First-principles data

| Crystal | Symmetry | System | Theory | Result |
|---|---|---|---|---|
| La2AgCu3Al4 | P-4m2, no. 115 | neutral missing Al atom (site 3 of 3), 30-atom simulation cell | r²SCAN+SOC | electronic DOS in a window of about ±0.4 eV centered on the Fermi energy 0.592 states/eV per atom |
| Li3ZnSc8Ni4 | I4/mmm, no. 139 | - | GAM | electronic DOS in a window of about ±0.4 eV centered on the Fermi energy 0.969 states/eV per atom; ΔH_mix relative to LiSc2Ni (P4/mmm) and ZnSc2Ni (P4/mmm) 3.018 meV/atom |
| Pd4Au2Cu5 | C2/m | - | optB88-vdW | electronic DOS in a window of about ±0.4 eV centered on the Fermi energy 0.396 states/eV per atom |
| FeCoPd2Ni5 | Cm | - | r²SCAN+rVV10 | electronic DOS in a window of about ±0.4 eV centered on the Fermi energy 0.849 states/eV per atom; degree of spin polarisation around E_F -69.15 %; maximum spin magnetic moment on a single atom 3.220 Bohr magnetons; ΔH_mix relative to Co2Pd2Ni5 (C2/m) and Fe2Pd2Ni5 (C2/m) -3.688 meV/atom |
| Mo2V2STe7 | P3m1 | Fe substituting for V (6-fold site), 1 in 6 | r²SCAN+rVV10 | electronic DOS in a window of about ±0.4 eV centered on the Fermi energy 0.401 states/eV per atom; degree of spin polarisation around E_F 24.66 %; net magnetic moment of the simulation cell (spin only) 8.626 Bohr magnetons; maximum spin magnetic moment on a single atom 2.710 Bohr magnetons |
| TaW2 | I4/mmm | Mo substituting for W, 1 in 18 | MS1 | electronic DOS in a window of about ±0.4 eV centered on the Fermi energy 0.412 states/eV per atom |
| ordered Ag3Ga0.5Al0.5 | P4/mmm, no. 123 | Cd incorporated on the Ag sublattice (next to 8 Ag and 4 Ga), 1 out of 24 | r²SCAN+D3(BJ) | electronic DOS in a window of about ±0.4 eV centered on the Fermi energy 0.284 states/eV per atom |
| RhCoZnGa | F-43m, no. 216 | Pb incorporated on the Ga sublattice, 1 out of 8 | BEEF-vdW | electronic DOS in a window of about ±0.4 eV centered on the Fermi energy 0.615 states/eV per atom |